Q: What does GGA-PBEsol give for BaCa$_{2}$Zn$_{2}$In$_{2}$ in R$\bar{3}$m?
A: The mean density of states in a window of roughly ±0.4 eV centred on E$_{F}$ is 0.549 states/eV per atom.

Q: What does GGA-PBEsol give for MgCdY$_{6}$Al$_{4}$ in P4/mmm ((2+2) SL)?
A: The mean density of states in a window of roughly ±0.4 eV centred on E$_{F}$ is 0.586 states/eV per atom.

Task: estimate the HSE06 hybrid DFT result for IrCd2Sn2 in Aea2 (1 + 1 superlattice).
Answer: mean density of states in a window of roughly ±0.4 eV centred on E$_{F}$ 0.409 states/eV per atom

Q: What does HSEsol give for Ti$_{4}$Ag in I4/mmm?
A: The mean density of states in a window of roughly ±0.4 eV centred on E$_{F}$ is 0.790 states/eV per atom.

Q: What does BLYP give for Ti$_{8}$CoIr in P4/m ((1+1) SL)?
A: The mean density of states in a window of roughly ±0.4 eV centred on E$_{F}$ is 1.289 states/eV per atom.

Q: What does LAK give for Fe$_{4}$Co$_{2}$SiGe in P$\bar{4}$m2 ((1+1) SL)?
A: The mean density of states in a window of roughly ±0.4 eV centred on E$_{F}$ is 0.614 states/eV per atom, the spin polarization near the Fermi level is -41.78 % and the maximum local spin moment is 2.889 Bohr magnetons.

Task: estimate the GGA-PBEsol result for Hf$_{2}$CoPt in P2$_{1}$/m.
Answer: mean density of states in a window of roughly ±0.4 eV centred on E$_{F}$ 0.694 states/eV per atom

Task: estimate the HSE06 hybrid DFT result for CoPdGe$_{2}$ in Pmc2$_{1}$ ((1+1) SL).
Answer: mean density of states in a window of roughly ±0.4 eV centred on E$_{F}$ 0.172 states/eV per atom

Task: estimate the DFT-LDA result for TaIrP in Pnma.
Answer: mean density of states in a window of roughly ±0.4 eV centred on E$_{F}$ 0.648 states/eV per atom

Task: estimate the optB86b-vdW result for TaAlSi in Pmn21 (2 + 2 superlattice).
Answer: mean density of states in a window of roughly ±0.4 eV centred on E$_{F}$ 0.342 states/eV per atom

Task: estimate the r2SCAN+rVV10 result for trigonal ordered PtTe₀.₅Se₀.₅S in No. 156 (2/2 SL).
Answer: mean density of states in a window of roughly ±0.4 eV centred on E$_{F}$ 0.223 states/eV per atom

Q: What does LAK give for Ca$_{3}$MgC in Pm$\bar{3}$m?
A: The mean density of states in a window of roughly ±0.4 eV centred on E$_{F}$ is 0.934 states/eV per atom.

Task: estimate the r2SCAN meta-GGA result for Ti3GeN in Cmcm.
Answer: mean density of states in a window of roughly ±0.4 eV centred on E$_{F}$ 0.518 states/eV per atom

Q: What does DFT-LDA give for TaAg in Cmme?
A: The mean density of states in a window of roughly ±0.4 eV centred on E$_{F}$ is 0.696 states/eV per atom.

Q: What does SG4 give for lautite (CuAsS)?
A: The mean density of states in a window of roughly ±0.4 eV centred on E$_{F}$ is 0.108 states/eV per atom.

Task: estimate the DFT-LDA result for CdTi$_{2}$Si in R$\bar{3}$m.
Answer: mean density of states in a window of roughly ±0.4 eV centred on E$_{F}$ 0.789 states/eV per atom

Task: estimate the DFT-LDA result for RuN$_{2}$ (ruthenium dinitride) in Pnnm.
Answer: mean density of states in a window of roughly ±0.4 eV centred on E$_{F}$ 0.471 states/eV per atom

Q: What does DFT-LDA give for ZrTa$_{3}$Al$_{2}$ in Fmm2?
A: The mean density of states in a window of roughly ±0.4 eV centred on E$_{F}$ is 0.561 states/eV per atom.

Task: estimate the HSE12 result for CaLaTeSe in P4mm ((2+2) SL).
Answer: mean density of states in a window of roughly ±0.4 eV centred on E$_{F}$ 0.281 states/eV per atom

Q: What does DFT-LDA give for W$_{3}$Ge in Pm$\bar{3}$n?
A: The mean density of states in a window of roughly ±0.4 eV centred on E$_{F}$ is 0.478 states/eV per atom.

Q: What does r2SCAN meta-GGA give for BaSr$_{3}$In$_{4}$As$_{2}$P$_{2}$ in Cm ((2+2) SL) (remark: doubtful)?
A: The mean density of states in a window of roughly ±0.4 eV centred on E$_{F}$ is 0.255 states/eV per atom.

Q: What does GGA-PBEsol give for MoWIrPt$_{5}$ in Amm2 ((1+1) SL)?
A: The mean density of states in a window of roughly ±0.4 eV centred on E$_{F}$ is 0.812 states/eV per atom.

Q: What does r2SCAN meta-GGA give for CdZn$_{2}$BiSb in P3m1 ((1+1) SL)?
A: The mean density of states in a window of roughly ±0.4 eV centred on E$_{F}$ is 0.277 states/eV per atom.

Q: What does GGA-PBEsol give for SrCaRh$_{2}$O$_{2}$ in P$\bar{4}$m2 ((1+1) SL)?
A: The mean density of states in a window of roughly ±0.4 eV centred on E$_{F}$ is 0.701 states/eV per atom.

Q: What does r2SCAN meta-GGA give for Ta$_{3}$Au in P4/mmm?
A: The mean density of states in a window of roughly ±0.4 eV centred on E$_{F}$ is 0.847 states/eV per atom.

Q: What does GGA-PBEsol give for MnVRh$_{2}$ in P4/mmm ((4+4) SL) (remark: doubtful)?
A: The mean density of states in a window of roughly ±0.4 eV centred on E$_{F}$ is 1.217 states/eV per atom and the maximum local spin moment is 3.013 Bohr magnetons.

Task: estimate the SOGGA result for orthorhombic palladium monosilicide.
Answer: mean density of states in a window of roughly ±0.4 eV centred on E$_{F}$ 0.264 states/eV per atom

Task: estimate the SG4 result for Ti4Co in I4/m.
Answer: mean density of states in a window of roughly ±0.4 eV centred on E$_{F}$ 1.312 states/eV per atom

Task: estimate the MN15-L result for cubic Laves phase TiCo$_{2}$.
Answer: mean density of states in a window of roughly ±0.4 eV centred on E$_{F}$ 1.267 states/eV per atom

Q: What does LDA (VWN) give for V$_{5}$Pt in Cmmm?
A: The mean density of states in a window of roughly ±0.4 eV centred on E$_{F}$ is 0.916 states/eV per atom.

Task: estimate the r2SCAN meta-GGA result for CuNiZn$_{2}$Ge in P2/c ((2+2) SL).
Answer: mean density of states in a window of roughly ±0.4 eV centred on E$_{F}$ 0.254 states/eV per atom

Task: estimate the v2-sregTM result for MnP-type palladium monogermanide.
Answer: mean density of states in a window of roughly ±0.4 eV centred on E$_{F}$ 0.276 states/eV per atom